Sr2PtPd3 in R-3m was studied in r2SCAN meta-GGA, where its out-of-plane (c-axis) ρλ product equals 16.53 10⁻¹⁶ Ω m².
Within r2SCAN meta-GGA, In2Al in I4/mcm is found to have an out-of-plane (c-axis) ρλ product of 8.869 10⁻¹⁶ Ω m².
YCo3B2 in P6/mmm was studied in DFT (PBEsol), where its out-of-plane (c-axis) ρλ product equals 4.650 10⁻¹⁶ Ω m².
Within r2SCAN meta-GGA, Ti2Ru3Al in P4/mmm is found to have an out-of-plane (c-axis) ρλ product of 10.06 10⁻¹⁶ Ω m².
Within r2SCAN meta-GGA, MgLaAu2Zn2 in P-3m1 is found to have an out-of-plane (c-axis) ρλ product of 18.22 10⁻¹⁶ Ω m².
Within r2SCAN meta-GGA, Si2CGe in P-4m2 (at 2.5 GPa) is found to have an out-of-plane (c-axis) ρλ product of 77.87 10⁻¹⁶ Ω m².
TaAu3Zn2 in P4/mmm was studied in r2SCAN meta-GGA, where its out-of-plane (c-axis) ρλ product equals 17.49 10⁻¹⁶ Ω m².
Sc2HfInC in P4/mmm was studied in r2SCAN meta-GGA, where its out-of-plane (c-axis) ρλ product equals 17.69 10⁻¹⁶ Ω m².
Within DFT (PBEsol), Mg2LaAg2 in I4/mmm is found to have an out-of-plane (c-axis) ρλ product of 11.47 10⁻¹⁶ Ω m².
Within r2SCAN meta-GGA, Sc2ZrAg3 in P4/mmm (using the Sc2ZrPd3 cell parameters) is found to have an out-of-plane (c-axis) ρλ product of 11.53 10⁻¹⁶ Ω m².
Within r2SCAN meta-GGA, Mg3RhCu2 in P4/mmm is found to have an out-of-plane (c-axis) ρλ product of 9.927 10⁻¹⁶ Ω m².
Within r2SCAN meta-GGA, YMgB4 in P6/mmm (1:1 superlattice) is found to have an out-of-plane (c-axis) ρλ product of 25.63 10⁻¹⁶ Ω m².
Within r2SCAN meta-GGA, Y2AuCu3 in P4mm is found to have an out-of-plane (c-axis) ρλ product of 24.88 10⁻¹⁶ Ω m².
LaAu2ZnAl2 in P-3m1 (using the LaAu2ZnGa2 cell parameters) was studied in DFT (PBEsol), where its out-of-plane (c-axis) ρλ product equals 17.81 10⁻¹⁶ Ω m².
Zn5Ag in P4/mmm was studied in r2SCAN meta-GGA, where its out-of-plane (c-axis) ρλ product equals 8.495 10⁻¹⁶ Ω m².
CaPtGaAl2 in I4mm was studied in r2SCAN meta-GGA, where its out-of-plane (c-axis) ρλ product equals 12.30 10⁻¹⁶ Ω m².